DFT results

BiLa6Sb2As3 (C2/m, no. 12)
functional: r2SCAN+rVV10
bulk modulus: 63 GPa